Computed values

According to PBEsol, Na₃HClF (space group C2/m) (remark: doubtful: the cell and its end members may not have kept one structure) has an alloy formation enthalpy from the P3̄m1 parent compounds Na₃HF₂ and Na₃HCl₂ of 50.05 meV atom⁻¹.
According to r2SCAN+D3(BJ), Na₆H₂ClF₃ (space group Cm) (remark: doubtful: it includes the strain energy of another functional's geometry) has an alloy formation enthalpy from the P3̄m1 parent compounds Na₃HF₂ and Na₃HCl₂ of 41.93 meV atom⁻¹.
At the HSE06 level, Na₆H₂Cl₃F (space group Cm) shows an alloy formation enthalpy from the P3̄m1 parent compounds Na₃HF₂ and Na₃HCl₂ of 29.85 meV atom⁻¹.